HCO on CO/Mo(321) at a precoverage of 9.0 CO/nm², supercell area of 1.11 nm²
functional: rev-vdW-DF2
remark: the layer rearranges into a higher form than its reference, and a lower one may exist; the layer has a lower arrangement that the search missed; the search may have missed a lower arrangement of the layer
shortest C–Mo bond length between adsorbate and surface: 2.11 Å
shortest O–Mo bond length between adsorbate and surface: 2.06 Å
intra-adsorbate C–H bond length: 1.10 Å
intra-adsorbate C–O bond length: 1.40 Å